Calculated properties

4H-SiC (space group P63mc), Al on Si's site next to vanadium (V, which isn't a vacancy) on Si's site, 4H polytype, charge -1, spin 1/2, on the hexagonal site of Si and the quasi-cubic site of Si, about Cs symmetry, nucleus: V with 4 C at 1.92 to 1.98 Å, part of the defect and with the most spin / r2SCAN on HSE06 geometries (remark: not checked against measurements) / ⁵¹V quadrupolar coupling constant -5.08 MHz
Si2N2O (space group Cmc21), vanadium (V, which isn't a vacancy) on Si's site, charge 0, spin 1/2, about C1 symmetry, nucleus: V with 1 O at 1.75 Å and 3 N at 1.84 to 1.85 Å, part of the defect and with the most spin / r2SCAN on HSE06 geometries (remark: not checked against measurements) / ⁵¹V quadrupolar coupling constant -6.14 MHz